Calculations on triclinic S32 V17 (P1) with r²SCAN yield an elongation of the equilibrium crystal habit of 1.04, a flatness of the Wulff polyhedron of 1.95, a Wulff area ratio A_{hkl}/A_total for the dominant form of 23 %, a weighted surface energy of the Wulff shape of 0.27 J m⁻² and an E_form (5 nm NP) of -1.018 eV/atom. Calculations on C11b WSi2 with r²SCAN yield an elongation of the equilibrium crystal habit of 1.15, a flatness of the Wulff polyhedron of 1, a Wulff area ratio A_{hkl}/A_total for the dominant form of 42 %, a weighted surface energy of the Wulff shape of 2.43 J m⁻², an E_form (5 nm NP) of -0.056 eV/atom and a sphericity of the Wulff shape of 0.96. Calculations on Sc4GeTe3 (Cmmm) with r2SCAN+rVV10 yield an elongation of the equilibrium crystal habit of 1.05, a flatness of the Wulff polyhedron of 1.01, a Wulff area ratio A_{hkl}/A_total for the dominant form of 67 %, a weighted surface energy of the Wulff shape of 0.66 J m⁻², an E_form (5 nm NP) of -1.141 eV/atom and a sphericity of the Wulff shape of 0.81. Calculations on trigonal Co4 Cs1 Cu3 Ge2 O12 (P321) with r2SCAN+U yield an elongation of the equilibrium crystal habit of 1.